Formula & Symmetry & Case & Theory & Remark & Result \\
\hline
CH$_2$C(CH)C(CH$_2$)O* dissociation to CH$_2$C(C)C(CH$_2$)O* + H* at the (10$\bar{1}$1) surface of ruthenium & - & - & r2SCAN+rVV10//rev-vdW-DF2 & the same calculation in rev-vdW-DF2 missed its lab check & energy barrier for the surface reaction from the adsorbed initial state 0.52 eV \\
NiHCl* dissociation to NiCl* + H* at the (111) surface of nickel & - & - & RPBE//rev-vdW-DF2 & - & energy barrier for the surface reaction from the adsorbed initial state 0.24 eV \\
clean Si0.5Ge0.5(001)-2×1 & - & band of the antisymmetric deformation of SiH3 bonded to Si (2 modes per cell) at the reacting site after the step SiH4(g) → SiH3* + H* (at the two atoms of one dimer (bare Si and bare Si)), in-plane cell area of 2.5 nm² & r2SCAN+rVV10 & not checked against measurements; this method's intensities are noisy on Si and Ge, and weak ones by twofold or more; the product may have lower forms & absolute IR intensity A per cell (E-field perpendicular to the surface) 2.3 km/mol \\
gas-phase dissociation ZnMe(hfac)⁻ → Zn(hfac)⁻ + CH3 & - & hfac: hexafluoroacetylacetonato & ωB97M-V//ωB97X-D3(BJ) & not checked against measurements & D(0 K) 2.56 eV \\
amorphous InZnO_x (In/Zn = 1/3) & - & O atom (of a hydroxyl; neighbours Zn at 2.01 Å (which has 4 O), Zn at 2.23 Å (4 O), Zn at 2.32 Å (4 O), In at 2.47 Å (6 O); H at 0.989 Å; 0.99 Å from the defect) at an O vacancy holding two H (charge +2; as one H on metal and a hydroxyl; the missing O was bonded to 2 In and 2 Zn; nearest metals Zn at 1.8 Å, Zn at 2.3 Å, In at 2.5 Å, In at 2.6 Å and Zn at 2.8 Å) & HSE06 on r2SCAN geometries & such values missed their lab check; a learned potential made the glass & electric quadrupole coupling constant C_Q of the O-17 nucleus -5.46 MHz; EFG asymmetry parameter η 0.60 \\
Si on Hf's site in a stack of monoclinic HfO2(001) between Ti3AlC(001) electrodes & - & 2.9 Å from the electrode's outer plane at interface 1, at a site bonded to 6 O, 7.5×10¹³ per cm² & r2SCAN & one site in one model & Bader electron transfer from the defect to the electrode 0.10; closest-neighbor bond length of the Si atom, to O 1.63 angstrom; Bader charge on Si 3.31 e \\
Au & Fm-3m & Pt on Au's site at the intrinsic stacking fault on (111) & r2SCAN (VASP) & - & relaxation volume far from the fault -2.6 Å³ \\
amorphous In-Ga-Zn oxide (In:Ga:Zn = 1:1:2) & - & O atom (neighbours Ga at 1.82 Å (which has 3 O), Zn at 1.92 Å (4 O), In at 2.14 Å (6 O); 2.72 Å from the defect) at an O vacancy (charge +1; the missing O was bonded to 1 Ga and 3 Zn; nearest metals Ga at 1.6 Å, Zn at 2.0 Å, Zn at 2.1 Å, Zn at 2.3 Å and Zn at 3.3 Å) & HSE06 on r2SCAN geometries & a learned potential made the glass; this form is never the stable one in HSE06 & site-projected s spin magnetisation (PAW sphere) 0.005 electrons; p-orbital spin population in the atom's PAW sphere 0.057 electrons \\